{"compound": "tetragonal Cr1 O4 W1", "space_group": "I4_1md", "method": "r2SCAN+U", "calculated minimum direct band gap [eV]": 1.50}
{"compound": "hexagonal Cd(OH)Cl (cadmium chloride hydroxide)", "space_group": "P6_3mc", "method": "HSE06", "calculated minimum direct band gap [eV]": 4.05}
{"compound": "tetragonal Lu2 O5 Se2 Ti2", "space_group": "I4/mmm", "method": "HSE06", "calculated minimum direct band gap [eV]": 1.27, "density [g/cm³]": 6.70, "energy above the convex hull of competing phases [meV/atom]": -1}
{"compound": "Dy2S3", "space_group": "R32", "method": "r2SCAN", "remark": "4f levels left out", "calculated minimum direct band gap [eV]": 2.29, "experiment": "Dy2S3 (γ, Th3P4-defect structure, I-43d): optical gap 3.0 eV (optical absorption edge)"}
{"compound": "rhombohedral Lu1 O6 Sb1 Y2", "space_group": "R3", "method": "HSE06", "calculated minimum direct band gap [eV]": 4.28, "density [g/cm³]": 6.47, "energy above the convex hull of competing phases [meV/atom]": 183}
{"compound": "rhombohedral C2 K2 O6 Pb1", "space_group": "R-3m", "method": "HSE06", "calculated minimum direct band gap [eV]": 4.81}
{"compound": "double perovskite Ba2NiMoO6", "space_group": "Fm-3m", "method": "HSE06", "calculated minimum direct band gap [eV]": 3.74}
{"compound": "monoclinic Br3 I2 Ta1", "space_group": "C2/m", "method": "HSE06", "calculated minimum direct band gap [eV]": 2.35}